1. ZrO2 (Pbca): PBEsol E − E(P3121) -311.8 meV/atom
2. fluorite-type SiO2: rev-vdW-DF2 E − E(P3121) 1136 meV/atom